Computed values

Q: What does CHGNet 0.3.0 (machine-learned potential) give for ilmenite LiNbO3 (ε_biax = -1% in the (11-20) plane)?
A: The energy relative to the unstrained cell is 0.723 meV/atom and the mean in-plane stress, positive in tension is -0.992 GPa.

Q: What does PBEsol+D3 give for B3 AlP (+2% uniaxial deformation along [110])?
A: The energy relative to the unstrained cell is 2.930 meV/atom and the uniaxial stress, positive in tension is 2.338 GPa.

Q: What does DFT-PBEsol give for TaIrSi in F-43m (-0.75% biaxial strain in the (001) plane)?
A: The energy relative to the unstrained cell is 1.764 meV/atom and the mean in-plane stress, positive in tension is -2.150 GPa.

Task: estimate the rigid-ion Morse (force field) result for γ-Mg2GeO4 (+2.4% uniaxial deformation along [001]).
Answer: energy relative to the unstrained cell 3.105 meV/atom and uniaxial stress, positive in tension 3.967 GPa

Task: estimate the BEEF-vdW result for Al2B2P3As in No. 156 (+4.5% shear, axes [0001] and [11-20]).
Answer: energy relative to the unstrained cell 4.810 meV/atom and shear stress 2.036 GPa

Q: What does r²SCAN+D3(BJ)-ATM give for rhombohedral ZnIn2S4 (ε_biax = +0.5% in the (0001) plane)?
A: The energy relative to the unstrained cell is 0.462 meV/atom and the mean in-plane stress, positive in tension is 0.651 GPa.

Task: estimate the DFT-r2SCAN result for ordered Ga0.25Al0.75N in No. 12 ((001) in-plane biaxial strain of -1.5%, no out-of-plane cell relaxation).
Answer: energy relative to the unstrained cell 8.811 meV/atom and mean in-plane stress, positive in tension -11.06 GPa

Task: estimate the DFT-HSE06 result for ordered Ga0.75Al0.25As0.25Sb0.75 in No. 156 (-3% uniaxial deformation along [11-20]).
Answer: energy relative to the unstrained cell 7.577 meV/atom and uniaxial stress, positive in tension -3.004 GPa

Task: estimate the DFT-r2SCAN result for rock-salt CdS in Fm-3m (+1% uniaxial strain along [110]).
Answer: energy relative to the unstrained cell 0.488 meV/atom and uniaxial stress, positive in tension 0.963 GPa

Q: What does r²SCAN+D4 give for CdSiPBi in I212121 (-1.2% uniaxial strain along [010])?
A: The energy relative to the unstrained cell is 0.630 meV/atom and the uniaxial stress, positive in tension is -0.627 GPa.

Q: What does DFT-PBEsol give for ordered BaSe0.75Te0.25 in No. 139 (-0.5% uniaxial deformation along [110])?
A: The energy relative to the unstrained cell is 0.125 meV/atom and the uniaxial stress, positive in tension is -0.216 GPa.

Q: What does DFT-HSE06 give for Si5C3Ge2 in No. 119 (ε_biax = +0.8% in the (001) plane) (remark: doubtful)?
A: The energy relative to the unstrained cell is 0.882 meV/atom.

Task: estimate the MACE-MPA-0 (machine-learned potential) result for AgAlS2 in No. 156 (+3.38% shear, axes [0001] and [11-20]).
Answer: energy relative to the unstrained cell 1.092 meV/atom and shear stress 0.249 GPa

Task: estimate the DFT-r2SCAN result for Rb4Li2BiSb in No. 38 ([001] axis strained by +3%, remaining dimensions unchanged).
Answer: energy relative to the unstrained cell 2.522 meV/atom and uniaxial stress, positive in tension 0.645 GPa

Q: What does PET-OMat-S (machine-learned potential) give for MgCu2SiS4 in No. 121 (ε_biax = +2.25% in the (001) plane)?
A: The energy relative to the unstrained cell is 5.181 meV/atom and the mean in-plane stress, positive in tension is 1.844 GPa.

Q: What does DFT-PBEsol give for MgSnBr6 in No. 148 (ε_biax = +1.5% in the (0001) plane)?
A: The energy relative to the unstrained cell is 1.265 meV/atom and the mean in-plane stress, positive in tension is 0.456 GPa.